{"formula": "Ru2AlP", "sg": "Cmcm", "xc": "r²SCAN", "g(EF) [per eV per atom]": 0.26}
{"formula": "orthorhombic Hf6MnPt2", "sg": "Amm2", "xc": "r²SCAN", "mean atomic volume [Å3/atom]": 19.2}
{"formula": "CaSnSe2F", "sg": "P4/nmm", "xc": "r2SCAN+rVV10", "modulus of rigidity [GPa]": 25.0, "Young's modulus (Y) [GPa]": 64.2, "transverse contraction ratio": 0.28, "volumetric mass density [g/cm3]": 5.02, "modulus of hydrostatic compression [GPa]": 45.7, "elastic anisotropy index Aᵁ": 1.6}
{"formula": "triclinic Cu2Mg7O9", "sg": "P-1", "xc": "r2SCAN shifted to the HSE06 gap", "n (λ = 589 nm, E at 38° to a)": 1.74, "n (λ = 589 nm, E at 52° to a)": 1.86, "refractive index at 589 nm at 37° to the c axis": 2.00}
{"formula": "orthorhombic AgCrTiS4", "sg": "I2_12_12_1", "xc": "r²SCAN", "∂Eg/∂p [meV/GPa]": -31.1, "calculated dE_g/d ln V [eV]": 2.65, "calculated rate of change of the minimum vertical gap with the natural logarithm of volume [eV]": 2.65, "relative change in magnetic moment per unit volumetric strain, (dM/M)/(dV/V)": 0.43, "modulus of hydrostatic compression [GPa]": 85.2}
{"formula": "rhombohedral MgMn4O8", "sg": "R-3m", "xc": "r2SCAN+U", "total magnetic moment per atom [μ_B/atom]": 0.00}
{"formula": "PdRh3Se8", "sg": "C2/m", "xc": "r2SCAN+rVV10", "abs. cross section per particle volume (small sphere in water, 400–700 nm) [μm²/μm³]": 15, "abs. cross section per particle volume (small sphere in water, 700–1350 nm) [μm²/μm³]": 5.9}
{"formula": "tetragonal SrNiPdAs2", "sg": "I-4m2", "xc": "r²SCAN", "absorptive part of the interband relative permittivity at 3 eV": 7.8, "absorptive part of the interband relative permittivity at 5 eV": 7.1}
{"formula": "Ca5Pt2Ga", "sg": "I4/mcm", "xc": "r²SCAN", "g(EF) [per eV per atom]": 0.25}
{"formula": "monoclinic Hf2Nb3P2", "sg": "C2/m", "xc": "r²SCAN", "Fermi-level density of states g(EF) in the presence of SOC [per eV per atom]": 0.45, "cohesive energy Ec including the spin-orbit interaction [eV per atom]": 6.28}
{"formula": "monoclinic Nd4Rh4Ge3", "sg": "C2/c", "xc": "r²SCAN", "plasma energy ħω_p [eV]": 1.85, "vF,rms [×10⁵ m/s]": 2.54, "ρ·λ [×10⁻¹⁶ Ω m²]": 39.1, "lowest free-carrier plasma energy [eV]": 1.70, "largest intraband plasma frequency [eV]": 2.02, "resistivity scaling figure of merit ρλ for the best axis [×10⁻¹⁶ Ω m²]": 33.3}
{"formula": "tetragonal Ba7AgSb2O2", "sg": "I4/mmm", "xc": "r2SCAN+rVV10", "nearest-neighbour Ba–O distance [Å]": 2.66, "nearest-neighbour Ba–Sb distance [Å]": 3.49, "nearest-neighbour Ba–Ag distance [Å]": 3.76}
{"formula": "cubic Mg4Co7As6", "sg": "Im-3m", "xc": "r²SCAN", "N_3d(EF) of Co in states/(eV·Co atom)": 0.42, "N_4s(EF) of As in states/(eV·As atom)": 0.013, "N_4p(EF) of As in states/(eV·As atom)": 0.14}
{"formula": "tetragonal Y5Ni2Al", "sg": "I4/mcm", "xc": "r²SCAN", "NN Ni–Ni separation [Å]": 2.69, "nearest-neighbour Y–Ni distance [Å]": 2.86, "nearest-neighbour Y–Al distance [Å]": 3.23}
{"formula": "Tl2YGaBr6", "sg": "R3", "xc": "r2SCAN+rVV10", "hole effective mass in the ab plane [m0]": 0.84, "hole effective mass along the c axis [m0]": 3.6}
{"formula": "orthorhombic La3Pd5Al6", "sg": "Pmmn", "xc": "r²SCAN", "plasma energy ħω_p [eV]": 2.76, "vF,rms [×10⁵ m/s]": 3.47, "ρ·λ [×10⁻¹⁶ Ω m²]": 24.4, "lowest free-carrier plasma energy [eV]": 1.51, "largest intraband plasma frequency [eV]": 4.00, "resistivity scaling figure of merit ρλ for the best axis [×10⁻¹⁶ Ω m²]": 12.7}